DFT results

Q: What does r2SCAN+rVV10 give for monoclinic (P21/c) HfO2 with In on 6.25% of the cation sites and compensating vacancies on 1.56% of the O sites (clamped to the polar phase's (001) plane at +2% biaxial strain, in its own lowest orientation, one quasi-random Hf30In2O63 cell) (remark: not checked against measurements)?
A: The energy relative to the polar orthorhombic Pca2_1 film is -75.9 meV per formula unit.

Q: What does RPBE give for a single Mo adatom at a type-A step edge (square microfacet) of Re(0001)?
A: The E(step foot) − E(terrace) is -0.917 eV.

Task: estimate the r2SCAN+rVV10 result for polar orthorhombic (Pca21) Hf0.5Zr0.5O2 with La on 6.25% of the cation sites and Cl on 3.12% of the anion sites (stress-free, one quasi-random Hf15Zr15La2O62Cl2 cell) (remark: not checked against measurements).
Answer: Hill-averaged bulk modulus 196 GPa and Hill average of the shear modulus, μ_H 100 GPa

Q: What does HSE06 give for In on Hf's site next to S on O's site in monoclinic HfO2 (P21/c) (in its lowest form at each charge) (remark: not checked against measurements)?
A: The relaxation volume at charge +1, Fermi level at the top of the valence band is 9.5 Å3, the relaxation volume at charge +1, Fermi level at the bottom of the conduction band is 9.5 Å3, the dE_f/dε_∥ ((001) biaxial strain, tension positive, charge state +1, E_F = E_VBM) is -217 meV/% and the strain sensitivity of the charged-state formation energy at the VBM, q = +1, uniaxial tensile stress along [100], signed per unit tensile strain is -52 meV/%.

Task: estimate the ωB97M-V//r2SCAN+rVV10 result for the reaction Ga* + 3 F* + 3 C2H6(g) → Ga vacancy + Ga(C2H5)3(g) + 3 HF(g) at a top Ga atom (originally bonded to 5 F) on a-GaF3 (1.39 nm² cell) (remark: r2SCAN+rVV10 missed its lab check on which materials etch; one site of one small amorphous model).
Answer: overall ΔE per removed atom 5.98 eV

Task: estimate the LAK on r2SCAN geometries result for an O atom (bonded to 1 In and 2 Ga; 3.52 Å from the defect) at interstitial H (charge +1; as a hydroxyl; nearest metals Ga at 2.3 Å, Zn at 2.5 Å, In at 2.6 Å, Ga at 3.0 Å and In at 3.2 Å) in amorphous In-Ga-Zn-O (In:Ga:Zn = 2:3:1) (remark: such values missed their lab check; a learned potential made the glass).
Answer: NQCC C_Q for ¹⁷O 4.74 MHz

Task: estimate the PBEsol on rescaled r2SCAN geometries result for B hopping between interstitial positions in dipalladium silicide (Pd2Si) (P-62m) (remark: not checked against measurements).
Answer: migration barrier for 3D diffusion without ZPE correction 1.38 eV and 3D diffusion barrier with r2SCAN zero-point correction 1.37 eV

Q: What does r²SCAN give for an O atom (bonded to 2 In and 2 Zn; 3.09 Å from the defect) at an O vacancy holding two H (charge +2; as one H on metal and a hydroxyl; the missing O was bonded to 2 In and 1 Zn; nearest metals Zn at 1.8 Å, In at 2.2 Å, In at 2.5 Å, In at 3.4 Å and In at 3.4 Å) in a-InZnO (In:Zn = 5:1) (remark: not checked against measurements; a learned potential made the glass; without the cell's charged background, about 0.2 eV higher per unit of positive charge; with the core hole its sign may differ)?
A: The O 1s XPS binding energy shift (initial-state approximation) referenced to the mean of all O sites in the defect-free film is 0.23 eV and the O 1s BE shift (initial state only, same atom, defective minus pristine) is 0.11 eV.

Task: estimate the r²SCAN result for an La atom dissolved interstitially in amorphous Pd80Si20 (relaxed from the largest voids, mean over sites) (remark: a learned potential made the glass).
Answer: Bader charge of La at the saddle point of the lowest-barrier hop 1.53 e, Bader volume of La at the transition state of the easiest hop 18.7 Å3, La magnetic moment at the saddle point of the easiest hop 0 μB and d_NN(La) at the saddle point of the lowest-barrier hop 2.70 angstrom

Q: What does rev-vdW-DF2 give for a parallel bilayer of MgCl2 on HfS2 sliding from AbC AbC to AbC BcA stacking (sites lettered from the bottom, anions in capitals, strained to a common lattice) (remark: not checked against measurements)?
A: The lattice const. is 3.622 angstrom, the change in the electrostatic potential discontinuity, top-side minus bottom-side vacuum is -38.2 mV, the 2D ferroelectric polarization (half the magnitude of the out-of-plane dipole change per area on switching) is 0.169 pC/m and the maximum interlayer shear stress for sliding out of AbC AbC stacking is 290 MPa.

Q: What does optB88-vdW//rev-vdW-DF2 give for the bond-breaking step CH3CH2OH* → CH3CH2O* + H* on iodine-precovered molybdenum (110), 5.3 I nm⁻² (1.12 nm² cell) (remark: not checked against measurements; the layer rearranges into a higher form than its reference, and a lower one may exist)?
A: The surface reaction energy ΔE, each adsorbate in its own cell is -1.01 eV.

Q: What does HISS give for Co on Hf's site in HfSiO4 (I41/amd) (net spin 4 μB at charge -1 and 3 μB at charge -2)?
A: The mass-weighted lattice relaxation ΔQ between the -1 and -2 charge states is 2.33 amu^½ Å and the ΔR_max between charge states -1 and -2 is 0.18 angstrom.

Q: What does HSE06 on r2SCAN geometries give for an extra Co atom in organosilicate glass (SiCOH) with CH2 as a quarter of its bridges (charge -1, Fermi level at mid-gap, mean over cells' lowest sites) (remark: not checked against measurements; the glass is a bond-switching model)?
A: The solution energy relative to a free Co atom is 0.53 eV.

Task: estimate the PBEsol result for the band of the N-C stretch of CH3 bonded to N (mixed with the C-C stretch of CH3 bonded to C; the lower in wavenumber of 2 such; one mode per cell) at the reacting site after the step O-H* + Hf(NEtMe)4 → O-Hf(NEtMe)3* + HNEtMe on Ge(100)-(2×1) with coadsorbed OH and H (one pair per dimer, all OH along one edge of the dimer row) (1.3 nm² cell) (remark: the product may have lower forms).
Answer: harmonic vibrational wavenumber ν̃ 1018 cm-1

Task: estimate the r²SCAN result for an O atom (bonded to 4 In; 3.99 Å from the defect) at interstitial H (charge -1; as H on metal; nearest metals Ga at 1.6 Å, In at 2.1 Å, In at 2.6 Å, In at 3.2 Å and In at 3.5 Å) in a-InGaO (In:Ga = 2:1) (remark: not checked against measurements; a learned potential made the glass; usually not the lowest form at this charge; without the cell's charged background, about 0.2 eV higher per unit of positive charge; with the core hole its sign may differ).
Answer: O 1s XPS binding energy shift (initial-state approximation) referenced to the mean of all O sites in the defect-free film -0.09 eV and O 1s BE shift (initial state only, same atom, defective minus pristine) -0.18 eV

Q: What does r2SCAN molecular dynamics give for the recoil ejection of ZnCl from the surface of wurtzite ZnO(10-10), initially bare, with O replaced by 2 Cl at 4.5 per nm² (kick along the outward normal to the group ZnCl as a whole with ligands that it shared with its neighbours, which has 1 Zn-O, 2 Zn-Cl and 1 Cl-Zn bonds to the surface and whose Zn lies 1.23 Å below the highest atom, 1.34 nm² cell at 0 K, one trajectory after a recoil of 9.182 eV, the departing fragment being the kicked atoms with any ligands that hung on them, less any that have broken away) (remark: may be off, as the trajectory didn't conserve energy well)?
A: The spin moment integrated in the departing fragment's atomic spheres at 13.92 fs is 0.00 μB, the spin moment integrated in the departing fragment's atomic spheres at 25.36 fs is 0.00 μB, the spin moment integrated in the departing fragment's atomic spheres at 39.53 fs is 0.00 μB, the spin moment integrated in the departing fragment's atomic spheres at 54.44 fs is 0.00 μB, the spin moment integrated in the departing fragment's atomic spheres at 70.87 fs is 0.00 μB and the spin moment integrated in the departing fragment's atomic spheres at 88.06 fs is 0.00 μB.